DFT results

clean Al(111) surface after uptake of 4.8 H atoms/nm², surface unit cell of 0.83 nm² by r2SCAN+rVV10 (remark: a rebuilt layer, which a real surface needn't reach; from a provisional projection) => mean H-Al ICOHP (added H bonded to 2 Al) -3.01 eV, mean H-Al bond order ICOBI (added H bonded to 2 Al) 0.41
initially clean AlN(10-10) after adsorption of 4.3 H atoms per nm², surface unit cell of 0.93 nm² by r2SCAN+rVV10 (remark: from a provisional projection) => mean H-Al ICOHP (added H bonded to 1 Al) -5.64 eV, mean H-Al bond order ICOBI (added H bonded to 1 Al) 0.83